Simulation summary

* gas-phase protolysis Ti(CH3)2Cp2 + HCl → Ti(CH3)Cp2Cl + CH4: transition-state theory with Eckart tunneling on ωB97M-V//ωB97X-D3(BJ) (remark: this method missed its lab check on rates) log10 of the reaction probability per collision (100 °C, high-pressure limit) -7.2, log10 of the reaction probability per collision (200 °C, high-pressure limit) -6.8, log10 of the reaction probability per collision (300 °C, high-pressure limit) -6.5, log10 of the reaction probability per collision (400 °C, high-pressure limit) -6.2